First-principles data

formula & symmetry & system & method & remark & result \\
\hline
Cd1 Mg2 O8 Zn5 & P3m1, trigonal & neutral Zn-on-Mg antisite (site 1 of 2), 48-atom cell, from the pure elements & MACE-MPA-0 (machine-learned potential) & - & formation energy E_f 2.35 eV \\
Ga1 In1 La2 Zn4 & Pmm2, orthorhombic & - & PBEsol & - & electronic density of states near the Fermi level (within about 0.4 eV) 0.457 states/eV per atom; enthalpy of mixing ΔH_mix from the Pmma end members LaZn2In and LaZn2Ga 11.24 meV per atom \\
Cr1 Rh8 & I4/mmm, tetragonal & - & PBEsol & - & electronic density of states near the Fermi level (within about 0.4 eV) 1.063 states/eV per atom \\
Cu2 Mg1 O4 & Imma, orthorhombic & - & r2SCAN+rVV10 & doubtful & electronic density of states near the Fermi level (within about 0.4 eV) 0.462 states/eV per atom; largest local magnetic moment (spin contribution) 0.677 Bohr magnetons \\
beta-tungsten & - & substitutional Pd (12-fold site), 1 in 32 & PET-OMat-S (machine-learned potential) & - & substitution energy E_sub 0.36 eV \\
CoNiB & Fdd2 & Fe substituting for Co, 1 in 8 & HSE06 & doubtful: it includes the strain energy of another functional's geometry & substitution energy E_sub -1.36 eV \\
(100)-oriented Ag1 Cu2 Mg1 surface & I-4m2, tetragonal & 9.6 Å film & HSE06 & doubtful: it includes the strain energy of another functional's geometry & surface energy σ 1.11 J m⁻² \\
(110)-oriented Ga1 Pd1 Rh1 Zn1 surface & P4mm, tetragonal & 6.4 Å film & r2SCAN & - & work function Φ 4.70 eV \\
Ba2 Ge4 Rh5 & Fmmm, orthorhombic & neutral Ge-site vacancy, 33-atom cell & HSE12s & - & electronic density of states near the Fermi level (within about 0.4 eV) 0.306 states/eV per atom \\
Al4PAsSb2 & P3m1 & (11-20) surface, 6.2 Å film & optB88-vdW & - & E_vac − E_CBM 4.47 eV \\
(010)-oriented Ge2 Sc2 Se5 surface & Cm, monoclinic & 8.2 Å film & r2SCAN & - & ionization potential (IP) 5.25 eV \\
Pb1 Ru2 Sn3 & Fmm2, orthorhombic & - & PBEsol & - & calculated band gap 0.00 eV \\
(11-20)-oriented C2 Mo1 Ta1 V1 surface & R3m, rhombohedral & 4.5 Å film & HISS+SOC & - & electronic density of states near the Fermi level (within about 0.2 eV) 0.290 states/eV per atom \\
Hf2 S8 Sn1 Ta1 & P3m1, trigonal & neutral Sn-on-Hf antisite (site 1 of 2), 48-atom cell & r2SCAN+D3(BJ) & doubtful: the average over energy may be far from the value at the Fermi level itself, and can even change the other way & electronic density of states near the Fermi level (within about 0.4 eV) 0.175 states/eV per atom \\
(110)-oriented Co4 Fe5 surface & I4/mmm, tetragonal & 11.9 Å film & PET-OMat-S (machine-learned potential) & - & surface energy σ 2.36 J m⁻² \\
Mn2VCo6Ge3 & Immm & - & SevenNet-0 (machine-learned potential) & - & atomic volume 11.9 Å^3/atom \\